Calculations on the reaction Ru(chd)* → Ru* + chd* on Ru(0001) precovered with 1.9 C6H6 per nm² (1.59 nm² cell, chd: 1,3-cyclohexadiene) with r2SCAN+rVV10//rev-vdW-DF2 (remark: the same calculation in rev-vdW-DF2 missed its lab check on clean surfaces' barriers; the saddle is mainly another motion than the bond's breaking) yield an activation barrier from the adsorbed reactant of 2.38 eV and a reverse activation barrier from the separately adsorbed products of 2.01 eV.
With RPBE//rev-vdW-DF2, we obtain for dissociation of adsorbed HN(CH3)2 into N(CH3)2* and H* on Si-terminated NbSi2(10-12) an activation barrier from the adsorbed reactant of 1.10 eV and an energy of the transition state relative to the gas-phase reactant of 0.63 eV.